formula; symmetry; case; theory; heat of formation [eV atom⁻¹]; expt.
Mg₂OsH₆; P-3m1; -; r2SCAN; -0.3; -
ordered Cs₀.₅Rb₀.₅H; P4/mmm; -; r2SCAN+rVV10; -0.3; -
NiS₂; Fd-3m; -; r2SCAN+rVV10; -0.3; NiS2 (Pa-3): formation enthalpy -133.89 kJ/mol (298 K)
KSnCl₃; Cmc2₁; -; r2SCAN+rVV10; -1.6; -
Li₄Be₂CO₂; R-3m; -; r2SCAN; -1.3; -
LiInI₂; I4₁/amd; -; r2SCAN+rVV10; -0.9; -
CePH; P63/mmc; -; r2SCAN+rVV10; -1.1; -
AlTaO₄; I4₁md; -; r2SCAN; -3.2; -
Er₂RhIrGa₄; Amm2; -; r2SCAN; -0.9; -
KNa2PO4; I-42m; -; r2SCAN; -2.4; -
BaCaBi; I4/mmm; -; PBE; -0.9; -
Zr₆Au₂O; I4/mmm; -; PBE; -0.9; -
Sr₃Pd₂As₂; Imm2; -; r2SCAN; -1.0; -
MnCu₅Be₂; P4/mmm; -; r2SCAN; -0.1; -
RhPtGa₂; Fm-3m; -; r2SCAN; -0.6; -
TlSr2TaO6; R3; -; PBE; -2.4; -
BaPTe₃; P2₁/c; -; r2SCAN+rVV10; -0.9; -
pyrite-type NiP₂; -; spin-unpolarized; r2SCAN; -0.4; NiP2 (C2/c): formation enthalpy -129.3 kJ/mol (298 K, relative to white phosphorus)
ThW₂O₈; P-3m1; -; rev-vdW-DF2; -2.7; ThW2O8 (phase not stated): formation enthalpy -2.802 eV/atom
CuGaAl; R-3m; -; r2SCAN; -0.2; -
NiIr₂Zn; P4/mmm; -; r2SCAN; 0.0; -
LuYTe₃; R-3; -; r2SCAN+rVV10; -1.6; -
GdBC; P-6m2; -; r2SCAN; -0.3; -
LaIr₂; Fd-3m; -; r2SCAN; -0.8; -
NiPdO₄; P2/m; -; r2SCAN+rVV10; -0.7; -
Be₂InF₇; P2₁; -; r2SCAN+rVV10; -3.2; -
TlPO3; C2221; -; r2SCAN+rVV10; -2.0; -
LaNi₂Al₃; Cmcm; -; r2SCAN; -0.7; -
Pd₂Pb₂As; Cmc2₁; -; r2SCAN+rVV10; -0.3; -
LiBiF₆; R-3; -; r2SCAN+rVV10; -2.4; -
Th₂Os; P6/mmm; -; r2SCAN+rVV10; -0.1; -
La₂TeBr₂; R-3m; -; r2SCAN+rVV10; -1.9; -